Simulation summary

| compound | symmetry | system | method | result |
|---|---|---|---|---|
| Rb5N2I4 | P2/m | - | r2SCAN+rVV10 | magnetic moment 0.09 μB per atom |
| Ac6CmO12 | R-3 | - | r2SCAN | total moment μ_tot 4 μB per formula unit; net magnetization 0.13 T |
| Y-Mg-Pt-Al compound Y2MgPt4Al3 | P-4m2 | - | r2SCAN | CIE L* 80; CIELAB red-green coordinate a* -3; b* 21; C* (CIELAB color) 22 |
| cesium chromium oxide (CsCr3O8) | Pnma | - | r2SCAN+U | calculated E_g (direct) 1.91 eV |
| titanite-type CaSi2O5 | C2/c | - | r2SCAN | m* of holes at 9° from the a-axis 1.4 m₀; hole effective mass at 9° from the normal to the ab plane 4.3 m₀; effective hole mass parallel to b 15 m₀ |
| CsBr2F11 | I4/mcm | - | HSE06 | calculated VBM–CBM gap 4.44 eV |
| Li-Hf-Ni-Al compound LiHfNiAl | F-43m | - | r2SCAN | ΔE_f -0.50 eV atom⁻¹ |
| Fr2VOF4·H2O | C2/c | - | r2SCAN+U | calculated VBM–CBM gap 2.33 eV |
| Hf-Zr-Zn compound Hf2Zr3Zn | P4/mmm | - | r2SCAN | volume-normalized absorption cross section of a small nanosphere in water (400–700 nm) 16 μm²/μm³; volume-normalized absorption cross section of a small nanosphere in water (700–1350 nm) 5.1 μm²/μm³ |
| Ca-Pd-Pt compound Ca3PdPt2 | Cmmm | - | r2SCAN | volume-normalized absorption cross section of a small nanosphere in water (400–700 nm) 32 μm²/μm³; volume-normalized absorption cross section of a small nanosphere in water (700–1350 nm) 3.5 μm²/μm³ |
| Nb-Ru-Ga compound NbRuGa | P-62m | - | r2SCAN | d_NN(Ru–Ga) 2.58 Å; d_NN(Nb–Ru) 2.73 Å |
| γII-Li2MnSiO4 | - | - | r2SCAN+U | electron effective mass along the b axis 0.50 m₀; electron effective mass along c 0.51 m₀; m_e* along a 0.53 m₀ |
| Pr-Pd-Zn compound PrPdZn | P-62m | - | r2SCAN | wavelength of the reflectance dip 420 nm; R_min at the reflectivity dip 43 % |
| Mg-Rh-Ag compound Mg6Rh2Ag | P42/mnm | - | r2SCAN | unscreened plasma frequency 4.57 eV; √⟨v_F²⟩ 5.83 ×10⁵ m/s; ρλ 14.8 ×10⁻¹⁶ Ω m²; lowest plasma frequency ω_p 4.27 eV; ω_p,max 5.11 eV; resistivity × MFP along the best axis 12.4 ×10⁻¹⁶ Ω m² |
| silver manganese vanadium oxide (Ag2Mn3V3O12) | C2/c | - | r2SCAN+U | c-axis hole effective mass 2.8 m₀; hole effective mass along a* 15 m₀; effective hole mass parallel to b 16 m₀ |
| cesium potassium technetium bromide (CsK2TcBr8) | P2/m | - | HSE06 | calculated E_g (direct) 0.77 eV |
| TlVO2(SO4)·3H2O | P21 | - | r2SCAN | hole effective mass at 18 degrees from the crystallographic c direction 4.5 m₀; effective hole mass parallel to b 11 m₀; m* of holes at 18° from the normal to (100) 33 m₀ |
| Hf-Ti-Al compound HfTi2Al | P4/mmm | - | r2SCAN | d_NN(Hf–Ti) 2.93 Å; d_NN(Ti–Al) 2.93 Å |
| LiRu2B2 | P4/mbm | - | r2SCAN | magnitude of the Ru quadrupole coupling constant 23.1 MHz; highest nuclear quadrupole resonance frequency of ruthenium 6.43 MHz; boron electric field gradient (V_zz) -0.01 ×10²¹ V/m² |
| LaMg4Ag5 | P4/mmm | - | r2SCAN | optical reflectivity R at 450 nm 77 %; optical reflectivity R at 550 nm 73 %; optical reflectivity R at 633 nm 71 %; optical reflectivity R at 650 nm 71 % |
| yttrium platinum indium germanide (Y4PtInGe4) | C2/m | - | r2SCAN | ρ × λ (worst axis) 41.8 ×10⁻¹⁶ Ω m²; spin polarization P of the electric current 6 % |
| thallium manganese plutonium chloride (Tl2MnPuCl8) | P-1 | - | r2SCAN+U | unsigned on-site spin magnetic moment (Mn, w/ SOC) 4.43 μ_B; unsigned on-site spin magnetic moment (Pu, w/ SOC) 3.71 μ_B; net spin moment with SOC 8.86 μB per formula unit |
| URuSb2 | P4/nmm | 121Sb Mössbauer spectrum | r2SCAN | average isomer shift relative to InSb 0.17 mm/s |
| BaMg2MnTe4 | Cmcm | - | HSE06 | calculated VBM–CBM gap 1.79 eV |